Computed values

HSE06 (relaxed in HSE06) predicts that a peroxo species hosting self-trapped holes (charge state +2) in amorphous In-Ga-Zn-O (cation composition 3:1:2) (within a few Å of an O site at EV, initial d(O–Zn) = 1.86, 1.92, 1.96 Å) (remark: a learned potential made the glass; not checked against measurements, and a related check on crystals missed; one site in one model) has an effective electron correlation energy (U) of -0.36 eV. HSE06 (relaxed in HSE06) gives interstitial O in amorphous In-Ga oxide (In:Ga = 2:1) (at a site where it rests at charge 0 as a peroxide ion, with O bonded to Ga at 1.90 Å, In at 2.28 Å, and O bonded to Ga at 1.89 Å, In at 2.48 Å) (remark: a learned potential made the glass; not checked against measurements, and a related check on crystals missed; one site in one model; a lower form of another sort isn't counted; the glass itself moved as HSE06 relaxed it) an effective electron correlation energy (U) of -0.82 eV. HSE06 predicts that the N_O defect in a-Ga-Zn-O (Ga/Zn = 1/2) (O site originally coordinated by Ga (1.89 Å) and three Zn (1.96, 2.01 and 2.02 Å)) (remark: a learned potential made the glass; not checked against measurements, and a related check on crystals missed; a single hole may be bound too weakly; one site in one model) has an effective electron correlation energy (U) of -0.22 eV. r2SCAN gives N on O's site in amorphous InGaZnO4 (at an O site originally bonded to Zn at 1.97 Å, Ga at 2.01 Å, In at 2.11 Å, In at 2.54 Å) (remark: a learned potential made the glass; not checked against measurements, and a related check on crystals missed; a single hole may be bound too weakly; one site in one model) an effective electron correlation energy (U) of 0.44 eV. TASK predicts that an O vacancy near the interface of amorphous Al2O3 on amorphous InGaZn4O7 (0.1 Å into the amorphous Al2O3 from interface 1, at a site bonded to 2 Al + 2 Zn) (remark: one site in one model; a nearby site is lower; a lower state of another sort isn't counted; not converged with the cell's size; a lower structure may be missing; the same calculation in HSE06 missed its lab check) has an effective correlation energy U_eff at charge state +1 of -1.18 eV. DD-PBE0 predicts that one N atom replacing one O atom in amorphous In-Ga-Zn oxide (In:Ga:Zn atomic ratio 3:2:1) (oxygen site, original nearest neighbors: Zn 2.01 Å, In 2.04 Å, In 2.10 Å) (remark: a learned potential made the glass; not checked against measurements, and a related check on crystals missed; a single hole may be bound too weakly; one site in one model) has an effective electron correlation energy (U) of -0.35 eV. HSE06 (relaxed in HSE06) gives molecular O2 at an interstitial site in a-In-Zn-O (In:Zn atomic ratio 5:1) (at the edge of a void, where it stays an S = 1 O2 molecule at net charge 0, neither O attached to a metal atom) (remark: a learned potential made the glass; not checked against measurements, and a related check on crystals missed; one site in one model; includes a lasting rearrangement of the glass) an effective electron correlation energy (U) of 0.13 eV. DD-PBE0 gives O_i defect in amorphous In-Ga-Zn oxide, cation ratio In:Ga:Zn = 1:4:1 (at a site where it rests at charge 0 as a peroxide ion, with O bonded to In at 2.17 Å, In at 2.23 Å, and O bonded to Ga at 1.93 Å, Ga at 2.02 Å) (remark: a learned potential made the glass; not checked against measurements, and a related check on crystals missed; a single hole may be bound too weakly; one site in one model) an effective electron correlation energy (U) of -0.64 eV. HSE06 predicts that a Si dangling bond (backed by three Si, a centre of the Pb family) near the interface of model 2 of the SiO2/Si(001) interface (1.3 Å from interface 2 on the Si side) (remark: one site in one model; this method failed its lab check) has an effective correlation energy U_eff at charge state 0 of 0.90 eV. HISS predicts that amorphous In2O3 with one O atom replaced by N (site: O, original coordination: 4 In (2.10, 2.18, 2.21, 2.22 Å)) (remark: a learned potential made the glass; not checked against measurements, and a related check on crystals missed; a single hole may be bound too weakly; one site in one model) has an effective electron correlation energy (U) of -0.34 eV. HSE06 predicts that the H interstitial at the SiO2/Si0.75Ge0.25(110) interface (Si0.75Ge0.25 strained to Si) (0.1 Å into the Si0.75Ge0.25 from interface 2, bonded to 1 O at charge +1, bonded to 1 Si at charge -1) (remark: one site in one model; its depth differs with its charge; this method missed its lab check) has an effective correlation energy U_eff at charge state 0 of -0.66 eV. HSE06 predicts that self-trapped holes (a peroxide at charge +2) in amorphous In-Ga-Zn oxide (In:Ga:Zn = 10:1:1) (on atoms within a few Å of an O site at the top of the valence band, originally bonded to In at 2.04 Å, In at 2.06 Å, In at 2.11 Å) (remark: a learned potential made the glass; not checked against measurements, and a related check on crystals missed; a single hole may be bound too weakly; one site in one model) has an effective electron correlation energy (U) of -0.91 eV. HISS gives interstitial H near the interface of SiO2 with the ±c faces of 4H-SiC (1.0 Å into the 4H-SiC from interface 1, the Si face, (0001), of 4H-SiC against SiO2, bonded to 1 C + 1 Si at charge +1, bonded to 3 Si at charge -1) (remark: one site in one model; its depth differs with its charge; the same calculation in HSE06 missed its lab check) an effective correlation energy U_eff at charge state 0 of -1.20 eV. TASK gives near-interfacial O_i defect in an a-HfO2/a-InGaZnO4 stack (host a-InGaZnO4, depth from interface 1: 1.4 Å, bonded neighbors: 1 O at q = +2, 1 Ga and 3 Zn at q = -2) (remark: one site in one model; includes a wider rearrangement of the stack; the defect moves or rebonds away from this site; the same calculation in HSE06 missed its lab check) an effective correlation energy U_eff at charge state 0 of 1.39 eV and an effective correlation energy U_eff at charge state -1 of -0.29 eV. HISS predicts that an O vacancy near the interface of amorphous HfO2 on amorphous Al2O3 (0.5 Å into the amorphous HfO2 from interface 2, at a site bonded to 1 Al + 3 Hf) (remark: one site in one model; not converged with the cell's size; the same calculation in HSE06 missed its lab check) has an effective correlation energy U_eff at charge state -1 of -1.04 eV. DD-PBE0 gives oxygen interstitial defect in a-In-Ga-O, In/Ga = 1/5 (at a site where it relaxes in charge state 0 to a peroxide ion, with O–Ga bonds of 1.93 and 2.01 Å on one O and 1.94 and 2.18 Å on the other) (remark: a learned potential made the glass; not checked against measurements, and a related check on crystals missed; a single hole may be bound too weakly; one site in one model) an effective electron correlation energy (U) of -0.99 eV. HISS predicts that near-interfacial O_i defect in an a-SiO2/a-InGaZnO4 stack (host a-InGaZnO4, depth from interface 2: 1.1 Å, bonded neighbors: 3 In at q = +2, 1 Ga and 2 Zn at q = -2) (remark: one site in one model; the defect moves or rebonds away from this site; not converged with the cell's size; the same calculation in HSE06 missed its lab check) has an effective correlation energy U_eff at charge state +1 of 0.58 eV and an effective correlation energy U_eff at charge state -1 of -0.37 eV. HSE06 (relaxed in HSE06) predicts that the N_O defect in a-In-Ga-O (In/Ga = 1/2) (O site originally coordinated by three Ga atoms at 1.86, 1.87 and 2.06 Å) (remark: a learned potential made the glass; not checked against measurements, and a related check on crystals missed; one site in one model) has an effective electron correlation energy (U) of 0.18 eV. TASK gives near-interface O vacancy in HfO2/Si(001) (3.8 Å into the amorphous HfO2 film, measured from interface 1 (top (001) surface of Si in contact with HfO2), site with 4-fold coordination to Hf) (remark: one site in one model; not converged with the cell's size; a lower structure may be missing; the same calculation in HSE06 missed its lab check) an effective correlation energy U_eff at charge state +1 of -0.34 eV. HSE06 (relaxed in HSE06) predicts that the +2 charge state of a peroxide created by self-trapping of holes in a-In-Zn-O (In-to-Zn ratio of 1 to 5) (on atoms up to a few Å from an O site at the VB top, whose original bonds to Zn measured 1.94, 1.99, 2.03 and 2.06 Å) (remark: a learned potential made the glass; not checked against measurements, and a related check on crystals missed; one site in one model; includes a lasting rearrangement of the glass) has an effective electron correlation energy (U) of -0.74 eV. TASK gives an O dangling bond with a single Hf back neighbor near the interface of an amorphous HfO2 film on monolayer WSe2 (1.3 angstroms inside the HfO2 (amorphous) from interface 1) (remark: one site in one model; the same calculation in HSE06 missed its lab check) an effective correlation energy U_eff at charge state 0 of -0.63 eV. r2SCAN gives self-trapped holes (a peroxide at charge +2) in amorphous In-Ga oxide (In:Ga = 1:1) (on atoms within a few Å of an O site at the top of the valence band, originally bonded to Ga at 1.87 Å, In at 2.04 Å, In at 2.23 Å) (remark: a learned potential made the glass; not checked against measurements, and a related check on crystals missed; a single hole may be bound too weakly; one site in one model; a lower form of another sort isn't counted) an effective electron correlation energy (U) of -0.36 eV. r2SCAN gives self-trapped holes (a peroxide at charge +2) in amorphous Ga-Zn oxide (Ga:Zn = 1:1) (on atoms within a few Å of an O site at the top of the valence band, originally bonded to Zn at 1.86 Å, Ga at 1.97 Å, Zn at 2.01 Å, Zn at 2.01 Å) (remark: a learned potential made the glass; not checked against measurements, and a related check on crystals missed; a single hole may be bound too weakly; one site in one model; the holes would rather be in the valence band) an effective electron correlation energy (U) of 0.25 eV. HSE06 predicts that an interstitial H atom close to the interface of HfO2/SiO2 with Si0.75Ge0.25(001) pseudomorphically strained to Si (0.4 Å from interface 4 on the Si0.75Ge0.25 side, bottom Si0.75Ge0.25(001) surface in contact with SiO2, bound to 2 Si in the +1 charge state and 1 Si in the -1 state) (remark: one site in one model; its depth differs with its charge; this method missed its lab check) has an effective correlation energy U_eff at charge state 0 of -1.54 eV.